Q: What does r2SCAN give for the (110) surface of HfGe (space group Fm-3m) (ending in half a plane of HfGe over HfGe)?
A: The work function Φ is 4.44 eV.

Task: estimate the r2SCAN result for a neutral V vacancy in GdVO4 (space group I41/amd) (V-rich).
Answer: defect formation enthalpy ΔHf 13.64 eV

Task: estimate the r2SCAN result for the (100) facet of NiScB4 (space group Pbam, No. 55) (B termination above ScNiB2).
Answer: displacement of surface boron atoms away from the middle of the slab -0.27 Å

Task: estimate the r2SCAN with HSE06 band edges result for interstitial Co in β-Ga2O3 (space group C2/m) (remark: further charges may be stable).
Answer: E(3+/4+) - E_VBM 0.81 eV, E_CBM - E(3+/4+) 3.37 eV, E(2+/3+) - E_VBM 1.60 eV, E_CBM - E(2+/3+) 2.58 eV, E(1+/2+) - E_VBM 2.66 eV and E_CBM - E(1+/2+) 1.52 eV